## FeVMoO$_7$ in P$\bar{1}$, triclinic
r2SCAN+U results
wavenumber of the softest optical phonon: 53 cm⁻¹

## perovskite HoVO$_3$
r2SCAN+U results
wavenumber of the softest optical phonon: 77 cm⁻¹

## Sc$_2$O$_3$ in R$\bar{3}$c, rhombohedral
r2SCAN results
wavenumber of the softest optical phonon: 209 cm⁻¹
spectral width with ε′ < 0 between 770 and 1250 cm⁻¹: 0 cm⁻¹

## spinel CoMn$_2$O$_4$
r2SCAN+U results
wavenumber of the softest optical phonon: 129 cm⁻¹

## Mn2TiO4 in P4322
r2SCAN+U results
wavenumber of the softest optical phonon: 91 cm⁻¹

## SbSiTe3 in R-3
r2SCAN+rVV10 results
wavenumber of the softest optical phonon: 40 cm⁻¹
highest zone-centre phonon wavenumber with the longitudinal-optical (LO) correction: 497 cm⁻¹

## spinel CoCr$_2$O$_4$ in Fd$\bar{3}$m, cubic
r2SCAN+U results
wavenumber of the softest optical phonon: 198 cm⁻¹

## Pm2S3 in R-3c
r2SCAN results
wavenumber of the softest optical phonon: 70 cm⁻¹
spectral width with ε′ < 0 between 770 and 1250 cm⁻¹: 0 cm⁻¹

## Ti$_2$Zn$_2$Al in I4/mmm, tetragonal
r2SCAN results
wavenumber of the softest optical phonon: 131 cm⁻¹
ω$_{max}$(Γ) without LO-TO splitting: 317 cm⁻¹
r.m.s. frequency √⟨ω²⟩ of the vibrational modes: 183 cm⁻¹

## MgFeGaO$_4$ in P4$_1$22, tetragonal
r2SCAN results
wavenumber of the softest optical phonon: 134 cm⁻¹

## Gd$_4$Mo$_4$O$_{11}$ in Pbam, orthorhombic
r2SCAN+U results
wavenumber of the softest optical phonon: 42 cm⁻¹

## ScInSe2 in R-3m
r2SCAN+rVV10 results
wavenumber of the softest optical phonon: 46 cm⁻¹
highest zone-centre phonon wavenumber with the longitudinal-optical (LO) correction: 295 cm⁻¹